Computed values

* Cs<sub>2</sub>PtTeO<sub>6</sub> (space group P-3m1), at 300 K: DFT-r2SCAN percentage of κ<sub>lat</sub> carried by phonon coherences 2
* Li<sub>3</sub>RhH<sub>4</sub> (space group Cmcm), at 300 K: DFT-r2SCAN percentage of κ<sub>lat</sub> carried by phonon coherences 15
* Mg4P6N12S (space group I-43m), at 300 K: DFT-r2SCAN percentage of κ<sub>lat</sub> carried by phonon coherences 2
* nickel cobalt cyclotetraphosphate (space group C2/c), at 300 K: r2SCAN+U percentage of κ<sub>lat</sub> carried by phonon coherences 21
* Ba<sub>2</sub>PtH<sub>6</sub> (space group Cmce), at 300 K: DFT-r2SCAN percentage of κ<sub>lat</sub> carried by phonon coherences 6
* aragonite-type strontium carbonate, at 600 K: DFT-r2SCAN percentage of κ<sub>lat</sub> carried by phonon coherences 17